Compound & Case & Method & Remark & Total electron-impact ionization cross section at 8 eV [Å²] & Total electron-impact ionization cross section at 10 eV [Å²] & Total electron-impact ionization cross section at 12 eV [Å²] & Total electron-impact ionization cross section at 15 eV [Å²] & Total electron-impact ionization cross section at 20 eV [Å²] & Total electron-impact ionization cross section at 30 eV [Å²] \\
\hline
gaseous Ru(CO)3(thf) & name: tricarbonyl(tetrahydrofuran)ruthenium & binary-encounter-Bethe (BEB) theory on Hartree-Fock orbitals with an ωB97M-V threshold & not checked against measurements; Hartree-Fock's electronic state may differ from DFT's & 0.130 & 0.794 & 1.74 & 3.27 & 7.28 & 14.8 \\
gaseous Fe(C4H6)(CO)3 & name: (butadiene)tricarbonyliron & binary-encounter-Bethe (BEB) theory on Hartree-Fock orbitals with an ωB97M-V threshold & not checked against measurements; Hartree-Fock's electronic state may differ from DFT's & 0.00318 & 0.361 & 0.933 & 2.07 & 4.90 & 10.8 \\
gaseous CdMe & name: methylcadmium & binary-encounter-Bethe (BEB) theory on Hartree-Fock orbitals with an ωB97M-V threshold & not checked against measurements & 0.222 & 0.773 & 1.40 & 2.29 & 3.76 & 5.95 \\
gaseous MoCp(CO)2(NO) & name: dicarbonyl(cyclopentadienyl)(nitrosyl)molybdenum & binary-encounter-Bethe (BEB) theory on Hartree-Fock orbitals with an ωB97M-V threshold & not checked against measurements; its ionization threshold is unsure; Hartree-Fock's electronic state may differ from DFT's & 0.0956 & 1.01 & 2.35 & 4.24 & 8.08 & 15.0 \\
gaseous Rh(CO)(CNMe) & name: carbonyl(methyl isocyanide)rhodium & binary-encounter-Bethe (BEB) theory on Hartree-Fock orbitals with an ωB97M-V threshold & not checked against measurements; Hartree-Fock's electronic state may differ from DFT's & 0.165 & 0.677 & 1.51 & 2.87 & 5.49 & 9.78 \\
gaseous SiCl2(NMe2) & name: dichloro(dimethylamido)silicon & binary-encounter-Bethe (BEB) theory on Hartree-Fock orbitals with an ωB97M-V threshold & not checked against measurements & 0.0408 & 0.317 & 0.701 & 2.07 & 5.71 & 11.0 \\
gaseous Ir(NH3) & name: ammineiridium & binary-encounter-Bethe (BEB) theory on Hartree-Fock orbitals with an ωB97M-V threshold & not checked against measurements; Hartree-Fock's electronic state may differ from DFT's & 0.380 & 1.34 & 2.66 & 4.33 & 6.40 & 9.02 \\
gaseous Cr(PF3)3 & name: tris(trifluorophosphine)chromium & binary-encounter-Bethe (BEB) theory on Hartree-Fock orbitals with an ωB97M-V threshold & not checked against measurements; Hartree-Fock's electronic state may differ from DFT's; a ground state's spin is unsure & 0.137 & 0.483 & 0.828 & 1.50 & 3.09 & 8.18 \\
gaseous VCp2 & name: bis(cyclopentadienyl)vanadium & binary-encounter-Bethe (BEB) theory on Hartree-Fock orbitals with an ωB97M-V threshold & not checked against measurements; Hartree-Fock's electronic state may differ from DFT's & 0.464 & 1.66 & 3.38 & 5.82 & 10.9 & 18.5 \\
gaseous HfF(NH3) & name: amminefluorohafnium & binary-encounter-Bethe (BEB) theory on Hartree-Fock orbitals with an ωB97M-V threshold & not checked against measurements; its ionization threshold is unsure; Hartree-Fock's electronic state may differ from DFT's & 1.38 & 2.85 & 3.98 & 5.15 & 6.72 & 8.75 \\
gaseous Ru(allyl)2(CO) & name: bis(allyl)(carbonyl)ruthenium & binary-encounter-Bethe (BEB) theory on Hartree-Fock orbitals with an ωB97M-V threshold & not checked against measurements; Hartree-Fock's electronic state may differ from DFT's & 0.0432 & 0.539 & 1.46 & 3.46 & 7.78 & 14.6 \\
gaseous AlCl2(NH3) & name: amminedichloroaluminium & binary-encounter-Bethe (BEB) theory on Hartree-Fock orbitals with an ωB97M-V threshold & not checked against measurements & 0.183 & 0.640 & 1.05 & 2.82 & 5.70 & 9.45 \\
gaseous InMe2(NH3) & name: amminedimethylindium & binary-encounter-Bethe (BEB) theory on Hartree-Fock orbitals with an ωB97M-V threshold & not checked against measurements & 0.602 & 1.26 & 2.06 & 3.49 & 6.36 & 10.3 \\
gaseous WCp2 & name: bis(cyclopentadienyl)tungsten & binary-encounter-Bethe (BEB) theory on Hartree-Fock orbitals with an ωB97M-V threshold & not checked against measurements; Hartree-Fock's electronic state may differ from DFT's & 0.561 & 1.94 & 4.03 & 6.97 & 12.6 & 20.7 \\
gaseous BMe(AsH3) & name: (arsine)(methyl)boron & binary-encounter-Bethe (BEB) theory on Hartree-Fock orbitals with an ωB97M-V threshold & not checked against measurements; a ground state's spin is unsure & 0.0423 & 0.638 & 1.35 & 2.66 & 5.27 & 8.56 \\
gaseous YBr & name: yttrium monobromide & binary-encounter-Bethe (BEB) theory on Hartree-Fock orbitals with an ωB97M-V threshold & not checked against measurements; Hartree-Fock's electronic state may differ from DFT's & 1.00 & 2.25 & 3.36 & 5.37 & 7.63 & 9.59 \\
gaseous MoCp2Me2 & name: bis(cyclopentadienyl)dimethylmolybdenum & binary-encounter-Bethe (BEB) theory on Hartree-Fock orbitals with an ωB97M-V threshold & not checked against measurements; Hartree-Fock's electronic state may differ from DFT's & 0.628 & 1.60 & 3.78 & 7.24 & 14.3 & 24.4 \\
gaseous SiH2(SMe) & name: dihydrido(methanethiolato)silicon & binary-encounter-Bethe (BEB) theory on Hartree-Fock orbitals with an ωB97M-V threshold & not checked against measurements & 0.0468 & 0.422 & 1.05 & 2.47 & 5.00 & 8.38 \\
gaseous SnMe2(OMe) & name: methoxodimethyltin & binary-encounter-Bethe (BEB) theory on Hartree-Fock orbitals with an ωB97M-V threshold & not checked against measurements & 0.0843 & 0.430 & 0.964 & 2.17 & 5.35 & 9.86 \\
gaseous Ni(dmap)2 & name: bis(1-dimethylamino-2-propoxo)nickel & binary-encounter-Bethe (BEB) theory on Hartree-Fock orbitals with an ωB97M-V threshold & not checked against measurements; Hartree-Fock's electronic state may differ from DFT's & 0.247 & 0.614 & 1.38 & 3.63 & 9.91 & 20.5 \\
gaseous InMeI & name: iodo(methyl)indium & binary-encounter-Bethe (BEB) theory on Hartree-Fock orbitals with an ωB97M-V threshold & not checked against measurements & 0.0706 & 0.505 & 1.91 & 3.95 & 6.94 & 10.3 \\
gaseous TaO(OH) & name: hydroxooxotantalum & binary-encounter-Bethe (BEB) theory on Hartree-Fock orbitals with an ωB97M-V threshold & not checked against measurements; Hartree-Fock's electronic state may differ from DFT's; spin-contaminated & 0.0642 & 0.656 & 1.18 & 2.00 & 3.64 & 5.82 \\
gaseous Si(OH) & name: hydroxosilicon & binary-encounter-Bethe (BEB) theory on Hartree-Fock orbitals with an ωB97M-V threshold & not checked against measurements & 0.315 & 0.809 & 1.27 & 2.02 & 3.18 & 4.64 \\
gaseous Ru(PhEt)(chd) & name: (1,3-cyclohexadiene)(ethylbenzene)ruthenium & binary-encounter-Bethe (BEB) theory on Hartree-Fock orbitals with an ωB97M-V threshold & not checked against measurements; Hartree-Fock's electronic state may differ from DFT's & 0.382 & 1.52 & 3.31 & 7.13 & 14.9 & 26.4 \\